Simulation summary

With HSE06, we obtain for K₃NaZn₂F₉ (space group P-3m1, no. 164) a calculated bandgap of 0.0 eV.